Simulation summary

Calculations on a Mo atom (in F5Mo; bonded to 5 F, and to Co of the surface) of the adsorbed product of the step MoF6 → MoF5* + F* on clean Co(0001) (at a coverage of 1.19/nm²) with r2SCAN+rVV10 (remark: the product may have lower forms) yield a shortest bond length Mo-F of 1.86 Å, a longest bond length Mo-F of 2.12 Å, a bond length Mo-Co (to the surface) of 2.39 Å and a height above the adsorbate-free surface's top heavy atom of 2.1 Å.

With r2SCAN+rVV10, we obtain for a Mo atom (in F4Mo; bonded to 4 F, and to 2 O of the surface) of reacted MoF6 (split into F4Mo (on Mo and O) and 2 × F (on Mo)) on Mo(110)-(2×1) with 0.5 ML of O in threefold hollow sites (at a coverage of 0.89/nm²) (remark: other products may be lower) a shortest bond length Mo-F of 1.85 Å, a longest bond length Mo-F of 2.15 Å, a shortest bond length Mo-O (to the surface) of 1.86 Å, a longest bond length Mo-O (to the surface) of 2.13 Å and a height above the adsorbate-free surface's top heavy atom of 1.5 Å.